Computed values

r²SCAN gives GaAu in Pnma a N(E) within ~0.4 eV of E_F of 0.256 states/eV per atom.
r²SCAN predicts that a Ti substitutional on vanadium (14-fold site) in CrV3 in P4/mmm (1 in 24) has a N(E) within ~0.4 eV of E_F of 1.369 states/eV per atom.
r2SCAN+rVV10 predicts that an As substitutional on Cr in cubic Laves phase Cr2Nb (1 in 16) has a N(E) within ~0.4 eV of E_F of 0.910 states/eV per atom.
HISS predicts that a neutral Ti vacancy in Bi2RhTi4 in C2/c (28-atom cell) (remark: doubtful: the average over energy may be far from the value at the Fermi level itself, and can even change the other way) has a N(E) within ~0.4 eV of E_F of 0.539 states/eV per atom.
HISS predicts that Sn2FeBa3O9 in P-3m1 has a N(E) within ~0.4 eV of E_F of 0.078 states/eV per atom, a spin polarization ratio near the Fermi energy of 99.93 % and a largest single-site spin moment (m_max) of 3.909 μB.
r2SCAN+SOC gives Al3MoTi4 in Cm a N(E) within ~0.4 eV of E_F of 0.774 states/eV per atom.
PBEsol predicts that Zr3Ru4Ga in P4/mmm has a N(E) within ~0.4 eV of E_F of 0.323 states/eV per atom.
r²SCAN predicts that SrAu3Zn2 in P6/mmm has a N(E) within ~0.4 eV of E_F of 0.367 states/eV per atom.
HSE06 predicts that a neutral Ir vacancy (site 1 of 3) in Ca2Ir4Ga3Sn in P-4m2 (30-atom cell) has a N(E) within ~0.4 eV of E_F of 0.338 states/eV per atom.
r2SCAN+rVV10 gives a Sn substitutional on Ga in GaCoFe4 in P4/mmm (1 in 4) a N(E) within ~0.4 eV of E_F of 0.589 states/eV per atom, a spin polarization ratio near the Fermi energy of -47.96 %, a net spin magnetisation per cell of 48.84 μB and a largest single-site spin moment (m_max) of 2.928 μB.
r²SCAN gives a neutral Ca vacancy in Ga7ZnCa2 in P-4m2 (30-atom cell) a N(E) within ~0.4 eV of E_F of 0.261 states/eV per atom.
r²SCAN gives a neutral Ca vacancy (site 2 of 3) in InCa5 in P4/mmm (24-atom cell) a N(E) within ~0.4 eV of E_F of 0.900 states/eV per atom.
HSE06 gives neutral C at an interstitial site in Cu2MgSr in P63/mmc (32-atom cell) a N(E) within ~0.4 eV of E_F of 0.395 states/eV per atom.
rev-vdW-DF2 predicts that ordered TaSe0.75S1.25 in Cm has a N(E) within ~0.4 eV of E_F of 0.493 states/eV per atom.
optB88-vdW gives a neutral Mg vacancy in SrMgZnGe2 in I-4m2 (25-atom cell) a N(E) within ~0.4 eV of E_F of 0.270 states/eV per atom.
PBEsol gives Sn substituting for Nb (site 1 of 2) in CoNb3S6 in P6322 (1 in 12) a N(E) within ~0.4 eV of E_F of 0.531 states/eV per atom.
SG4 predicts that a Pt substitutional on Au (12-fold site) in AgAu6 in P4/mmm (1 in 24) has a N(E) within ~0.4 eV of E_F of 0.291 states/eV per atom.
PBEsol gives In3Fe2Sr in Cmcm (remark: not the ground state) a N(E) within ~0.4 eV of E_F of 0.884 states/eV per atom, a spin polarization ratio near the Fermi energy of -45.87 % and a largest single-site spin moment (m_max) of 2.195 μB.
LDA gives Al4Ni5Zr in P4/mmm a N(E) within ~0.4 eV of E_F of 0.560 states/eV per atom.
HISS gives Mn substituting for Fe in ZrFe4Au in F-43m (1 in 16) (remark: doubtful: the cells may be in different spin or electronic states, so their differences needn't come from the stated change) a N(E) within ~0.4 eV of E_F of 0.308 states/eV per atom, a spin polarization ratio near the Fermi energy of 9.79 %, a net spin magnetisation per cell of 45.1 μB and a largest single-site spin moment (m_max) of 3.974 μB.
LDA gives a neutral Y vacancy (site 1 of 2) in Y8Si5As in I-4 (28-atom cell) a N(E) within ~0.4 eV of E_F of 0.459 states/eV per atom.
PBEsol predicts that PtCr2WN in P4/mmm has a N(E) within ~0.4 eV of E_F of 0.941 states/eV per atom and a largest single-site spin moment (m_max) of 0.957 μB.
rVV10 predicts that ordered ZrSe0.5Te1.5 in P-3m1 has a N(E) within ~0.4 eV of E_F of 0.297 states/eV per atom, a VRH shear modulus G of 18.84 GPa, a Young's modulus (Voigt–Reuss–Hill average) of 46.56 GPa, a C11 of 72.95 GPa, a C12 of 16.72 GPa and a C13 of 13.76 GPa.
r2SCAN-L gives Al substituting for Sn in MoSn2 in I4/mcm (1 in 16) a N(E) within ~0.4 eV of E_F of 0.510 states/eV per atom.
HSE06 predicts that a neutral S vacancy (site 1 of 2) in TiMo3S2Se6 in P3m1 (48-atom cell) has a N(E) within ~0.4 eV of E_F of 0.091 states/eV per atom.
v2-sregTM predicts that Bi substituting for Si (site 4 of 4) in Si7C5Ge2 in I-4m2 (7.14% Bi) has a N(E) within ~0.4 eV of E_F of 0.200 states/eV per atom.
PBEsol gives a neutral Mn-on-Ti antisite in AlMn2Ti in Fm-3m (32-atom cell) a N(E) within ~0.4 eV of E_F of 0.802 states/eV per atom, a spin polarization ratio near the Fermi energy of -56.92 %, a net spin magnetisation per cell of 24.52 μB and a largest single-site spin moment (m_max) of 1.740 μB.
vdW-DF3-opt2 predicts that Zn5FeSc6 in Immm has a N(E) within ~0.4 eV of E_F of 0.725 states/eV per atom.
PBEsol predicts that a Ge substitutional on Al (site 2 of 2) in Al4Cu15Ag in P4/mmm (12.5% Ge) has a N(E) within ~0.4 eV of E_F of 0.284 states/eV per atom.
PBEsol gives In8Au3Pd2 in Cmmm a N(E) within ~0.4 eV of E_F of 0.354 states/eV per atom.
HSE06 gives a neutral Ti-on-Al antisite (site 1 of 3) in Al3TiSc4 in P4/mmm (32-atom cell) a N(E) within ~0.4 eV of E_F of 0.437 states/eV per atom, a spin polarization ratio near the Fermi energy of -18.50 %, a net spin magnetisation per cell of 15.24 μB and a largest single-site spin moment (m_max) of 2.038 μB.
HSE12 predicts that a neutral O vacancy in Y4In2O in I4/mmm (35-atom cell) has a N(E) within ~0.4 eV of E_F of 0.269 states/eV per atom.